First-principles data

| Formula | Space group | System | Theory | Remark | Result |
|---|---|---|---|---|---|
| tungstic oxide (WO₃) | #221 | Ni(W) center, 1 of 8 replaced | DFT (PBEsol) | doubtful: the cell isn't fully relaxed | substitution energy 10.5 eV |
| AlAuCuMn | #216 | neutral Au(Mn) center, 32 atoms/cell | PBEsol+DMFT | - | largest paramagnetic-state d-shell local moment at long times 3.549 μB; largest instantaneous d-shell magnetic moment 3.675 μB |
| ordered Mg₃In₀.₇₅Ga₀.₂₅ | #123 | Zn(Mg) center (site 4 of 5), 1 of 48 replaced | r2SCAN meta-GGA | - | density of states N(E) averaged over approximately E_F ± 0.4 eV 0.348 states/eV per atom |
| TaRuCo2 | I4/mmm | (100) surface, 7.4 Å film | HISS | - | WF 4.3 eV |
| RuSiY | #129 | Ti(Ru) center, 1 of 8 replaced | PET-OMAD-S (machine-learned potential) | - | substitution energy 1.2 eV |
| Al₂Co₃Ti | #65 | - | r2SCAN meta-GGA | - | a-axis lattice constant 4.082 Å; b-axis lattice constant 12.24 Å; cell length c 5.740 Å; mass per unit volume 6.452 g/cm3; average nearest-neighbor distance 2.477 Å; shortest interatomic contact 2.468 Å |
| AlPt₄Sc₂Si | #38 | (010)-oriented surface, 3.5 Å thick film | r2SCAN meta-GGA | - | average nearest-neighbor distance 2.485 Å; slab thickness between the outermost nuclei 3.260 Å; shortest interatomic contact 2.447 Å |
| AlBa₂PSi | #11 | (010)-oriented surface, 4.3 Å thick film | DFT (PBEsol) | - | CBM depth below vacuum 1.6 eV |